Simulation summary

We ran DFT-r2SCAN on BaSn₂O₃ (space group Imma) and found that its nearest neighbours (Sn–O) is 2.07 Å and its nearest neighbours (Ba–O) is 2.71 Å. When Re7B3 (space group P63mc) is calculated with DFT-r2SCAN, the nearest neighbours (Re–B) is 2.19 Å. We ran r2SCAN+rVV10 on Sr₂PbUS₆ (space group R3) and found that its nearest neighbours (U–S) is 2.55 Å, its nearest neighbours (Pb–S) is 2.82 Å and its nearest neighbours (Sr–S) is 2.93 Å. When Pd₂AuSb (space group P4/mmm) is calculated with DFT-r2SCAN, the nearest neighbours (Pd–Sb) is 2.84 Å and the nearest neighbours (Pd–Au) is 2.86 Å. We ran DFT-r2SCAN on Rb3Sc2CrS6 (space group C2/m) and found that its nearest neighbours (Cr–S) is 2.49 Å, its nearest neighbours (Sc–S) is 2.61 Å and its nearest neighbours (Rb–S) is 3.24 Å. When RhIrPd (space group P3̄m1) is calculated with DFT-r2SCAN, the nearest neighbours (Rh–Ir) is 2.68 Å and the nearest neighbours (Pd–Pd) is 2.72 Å. When Ca₂Au₃GaAl₄ (space group P4̄m2) is calculated with DFT-r2SCAN, the nearest neighbours (Au–Al) is 2.50 Å, the nearest neighbours (Ga–Al) is 2.60 Å and the nearest neighbours (Ca–Al) is 3.28 Å. When LaPdIn₄Ga₂ (space group P4/mmm) is calculated with DFT-r2SCAN, the nearest neighbours (Ga–Ga) is 2.39 Å, the nearest neighbours (Pd–In) is 2.76 Å and the nearest neighbours (La–Ga) is 3.46 Å. When MgSn₂ (space group Fddd) is calculated with DFT-r2SCAN, the nearest neighbours (Mg–Sn) is 3.12 Å. When CuCd3Cl8 (space group C2/m) is calculated with r2SCAN+U+rVV10, the nearest neighbours (Cu–Cl) is 2.29 Å and the nearest neighbours (Cd–Cl) is 2.59 Å. When Ca₄Ni₃CoSi₈O₂₄ (space group P2) is calculated with r2SCAN+U, the nearest neighbours (Si–O) is 1.59 Å, the nearest neighbours (Ni–O) is 2.06 Å, the nearest neighbours (Co–O) is 2.08 Å and the nearest neighbours (Ca–O) is 2.33 Å. When Y3Mn2Sn7 (space group Cmmm) is calculated with DFT-r2SCAN, the nearest neighbours (Mn–Sn) is 2.56 Å and the nearest neighbours (Y–Sn) is 3.21 Å. We ran DFT-r2SCAN on Bi₂CdO₆ (space group P321) and found that its nearest neighbours (Bi–O) is 2.10 Å and its nearest neighbours (Cd–O) is 2.24 Å. When CoPdO4 (space group Imm2) is calculated with r2SCAN+U, the nearest neighbours (Co–O) is 1.86 Å and the nearest neighbours (Pd–O) is 1.93 Å. We ran DFT-r2SCAN on Ca₃Ag₂Al₇ (space group R3̄m) and found that its nearest neighbours (Ag–Al) is 2.69 Å, its nearest neighbours (Al–Al) is 2.76 Å, its nearest neighbours (Ca–Ag) is 3.23 Å and its nearest neighbours (Ca–Al) is 3.25 Å. When CaAu3Ga2 (space group C2/m) is calculated with DFT-r2SCAN, the nearest neighbours (Au–Ga) is 2.50 Å, the nearest neighbours (Ca–Au) is 3.14 Å and the nearest neighbours (Ca–Ga) is 3.18 Å. We ran r2SCAN+rVV10 on Ba₂Sr₃Sb₃ (space group P6₃/mcm) and found that its nearest neighbours (Sr–Sb) is 3.30 Å and its nearest neighbours (Ba–Sb) is 3.58 Å. When Ba3Pd8Ag (space group R3m) is calculated with DFT-r2SCAN, the nearest neighbours (Pd–Pd) is 2.73 Å, the nearest neighbours (Pd–Ag) is 2.96 Å and the nearest neighbours (Ba–Pd) is 3.11 Å. We ran r2SCAN+rVV10 on CsTl₃Te₂ (space group Immm) and found that its nearest neighbours (Tl–Tl) is 3.14 Å, its nearest neighbours (Tl–Te) is 3.17 Å and its nearest neighbours (Cs–Te) is 3.89 Å. We ran r2SCAN+rVV10 on CsGaHfCl₆ (space group P3̄1c) and found that its nearest neighbours (Hf–Cl) is 2.46 Å, its nearest neighbours (Ga–Cl) is 2.95 Å and its nearest neighbours (Cs–Cl) is 3.42 Å. When Na2MnUSe4 (space group P2/m) is calculated with DFT-r2SCAN, the nearest neighbours (Mn–Se) is 2.78 Å, the nearest neighbours (U–Se) is 2.79 Å and the nearest neighbours (Na–Se) is 2.97 Å. We ran r2SCAN+U on MgCoGeO₄ (space group Imma) and found that its nearest neighbours (Ge–O) is 1.85 Å, its nearest neighbours (Mg–O) is 1.96 Å and its nearest neighbours (Co–O) is 2.05 Å. When Eu₃BiO₇ (space group P1̄) is calculated with DFT-r2SCAN, the nearest neighbours (Bi–O) is 2.06 Å and the nearest neighbours (Eu–O) is 2.22 Å. When LaCuSn₂ (space group Cmcm) is calculated with DFT-r2SCAN, the nearest neighbours (Cu–Sn) is 2.51 Å and the nearest neighbours (La–Sn) is 3.43 Å.